DFT results

formula, space group, system, theory, remark, result
bare C54-phase TiSi2(001), -, "ethanol adsorbed, 1.57 nm² cell", RPBE//r²SCAN+rVV10, not checked against measurements; the slab has a lower form, "molecular adsorption energy, E(surface + molecule) − E(surface) − E(molecule) -0.49 eV"
aqueous acid attack by H3O⁺ on cluster-modeled low-k organosilicate (SiF3-CH3) with hydrolytic Si-C bond rupture, -, "1 further explicit water, etchant at 1 mol/L, associative path", DLPNO-CCSD(T)/CBS//B3LYP-D4 plus ωB97M-V/SMD solvation, "this method missed its lab check; with so few waters the separated reactants lie too high, so the etchant seems too reactive", Gibbs free energy of activation ΔG‡ at 25 °C for the greatest climb from the reactants or any previously reached minimum 210.5 kJ/mol; base-10 logarithm of the per-bond Eyring rate in s⁻¹ at 25 °C and an etchant concentration of 1 mol L⁻¹ -24.1
"GeH4 adsorbed on Si0.5Ge0.5(100)-(2×1), with one H on each dimer atom", -, "coverage 0.82 per nm², intact", r²SCAN+rVV10, one random arrangement of the alloy, "Q_Bader(adsorbate), net -0.01 e; adsorbate-induced shift of the vacuum level -0.02 eV"
amorphous Ga-Zn oxide (Ga:Zn = 2:1), -, "O atom (bonded to 2 Ga and 1 Zn; 2.81 Å from the defect) at an O vacancy holding one H (charge -1; as H on metal; the missing O was bonded to 2 Ga and 2 Zn; nearest metals Ga at 1.1 Å, Ga at 1.7 Å, Zn at 2.5 Å, Ga at 3.2 Å and Zn at 3.4 Å)", r2SCAN meta-GGA, "not checked against measurements; a learned potential made the glass; metals trap two of the electrons, and in HSE06 such forms are almost never as stable as charge +1; includes a lasting rearrangement of the glass; without the cell's charged background, about 0.2 eV higher per unit of positive charge; with the core hole its sign may differ", initial-state contribution to the O 1s binding energy shift from the average over O atoms in the defect-free film 0.32 eV; initial-state O 1s core-level binding energy shift relative to the same atom in the defect-free structure -0.16 eV
solid Rh(acac)3, -, "molecular crystal, space group P21/c, 4 formula units per primitive cell, hypothetical packing copied from the Cr analogue", r²SCAN+rVV10//rev-vdW-DF2, the same calculation in rev-vdW-DF2 missed its lab check on differences between like compounds; melting and decomposition are ignored, log10 of the vapor pressure in Pa at 25 °C -6.9; log10 of the vapor pressure in Pa at 100 °C -1.7; log10 of the vapor pressure in Pa at 150 °C 0.7; log10 of the vapor pressure in Pa at 200 °C 2.6; solid–vapour equilibrium temperature at 1 Torr 460 K
clean Cu(111) surface, -, "HCOOH adsorbed, 0.88 nm² cell", transition-state theory on optB88-vdW//r²SCAN+rVV10, not checked against measurements, Arrhenius parameter E_a of molecular desorption at 250 °C 0.37 eV; log10 of the molecular desorption rate constant in s⁻¹ at 150 °C 11.5; log10 of the molecular desorption rate constant in s⁻¹ at 250 °C 12.4; log10 of the molecular desorption rate constant in s⁻¹ at 350 °C 13.0
gaseous phosphorus trichloride (PCl3), -, "P atom (bonded to 3 Cl), isolated molecule", PBEsol ΔSCF on r²SCAN+rVV10 geometries, -, "P 2p3/2 BE (vs. E_vac, one-point calibration to experiment) 139.73 eV; ΔBE(P 2p3/2) vs. gas-phase PH3 (reference P bonded to 3 H) 2.69 eV"
clean Rh(111) surface, -, "etch step CHF3(g) → CHF2 (on 1 Rh) + F (on 1 Rh) (CHF3 breaking its C-F bond), 0.99 nm² cell", RPBE//r²SCAN+rVV10, not checked against measurements; its electronic state is in doubt; r2SCAN+rVV10's magnetism here may be an artefact, E_ads before reaction (negative = bound) 0.23 eV; reaction energy relative to the separated reactants 0.62 eV
Al(N(CH3)2)2F adsorbed on Al/Co-terminated CoAl(110), -, -, RPBE//rev-vdW-DF2, the same calculation in rev-vdW-DF2 missed its lab check, "adsorption energy (negative values indicate binding) -1.06 eV; E_form (ref. Al(s), CH4(g), NH3(g), HF(g), H2(g)) 1.92 eV"
amorphous InGaZnO4 (a-InGaZnO4), -, "Zn atom (bonded to 4 O; 2.61 Å from the defect) at interstitial H (charge +1; as a hydroxyl; nearest metals Ga at 2.5 Å, Zn at 2.5 Å, Zn at 2.5 Å, Zn at 2.6 Å and Ga at 3.0 Å)", LAK on r²SCAN geometries, such values missed their lab check; a learned potential made the glass, C_Q(⁶⁷Zn) 30.7 MHz
α-quartz SiO2(0001) with 9.7 geminal silanols per nm², -, "etch step (*O)SiCl3 + HCl(g) + H2O(g) → *OH + H2O(g) + SiCl4(g) (HCl breaking the last Si-O back bond, with H2O as the proton's relay; once the site has reacted with 1 HCl), 1.44 nm² cell", HSE06-D3(BJ)//r²SCAN+rVV10 with a ωB97M-V cluster correction, "r2SCAN+rVV10 missed its lab check on barriers; a lower adsorbed state, with the proton already passed, may exist", forward barrier from the adsorbed state 1.28 eV
diffusion of subsurface S toward the Ni/Si-terminated NiSi(111) surface, -, "axes b < a < c, 1.3 S atoms/nm², from its most stable site up to 2.15 Å deep to that on the surface", BEEF-vdW + harmonic transition-state theory on rescaled rev-vdW-DF2 geometries and vibrations, "not checked against measurements; a whole plane shifted sideways, so it may depend on the slab's size; metastable, as a structure with a displaced host atom lies over 1 eV lower; rough, as the saddle is mainly a motion of other atoms; the saddle leads to a state with a displaced host atom; almost no barrier, so only a formal rate", decadic logarithm of the 200 °C rate coefficient in s⁻¹ 12.8; decadic logarithm of the 300 °C rate coefficient in s⁻¹ 12.8; decadic logarithm of the 400 °C rate coefficient in s⁻¹ 12.8
gaseous TiFCl3, -, name: trichlorofluorotitanium, CCSD(T)//ωB97X-D3(BJ), not checked against measurements; a large triples correction, AEA 2.60 eV; vertical photodetachment energy of the anion 3.13 eV
PdAl, "P213, no. 198", "randomly distributed Pd vacancies, 6.2 per 100 lattice sites, or 12% of the Pd sites", LDA on PBEsol geometries, -, Fermi-level DOS per atom 0.29 states/(eV atom)
free pair of neutral aluminum and sulfur atoms, -, "lowest electronic state found, spin-unrestricted", scalar-relativistic r²SCAN, -, ⟨S^2⟩ at 0.9 Å separation 0.76; ⟨S^2⟩ at 1 Å separation 0.76; ⟨S^2⟩ at 1.1 Å separation 0.76; ⟨S^2⟩ at 1.2 Å separation 0.76; ⟨S^2⟩ at 1.3 Å separation 0.76; ⟨S^2⟩ at 1.4 Å separation 0.75
monoclinic As2Te3, -, "S-for-Te substitution (S_Te), on the 4i site with 3 As neighbours at a mean 2.82 Å", r²SCAN+rVV10, this charge state isn't settled, "closest sulfur–arsenic distance, charge state 0 2.21 Å; off-center displacement of S (charge state 0) 0.41 Å; closest sulfur–arsenic distance, charge state -2 2.32 Å; off-center displacement of S (charge state -2) 0.38 Å"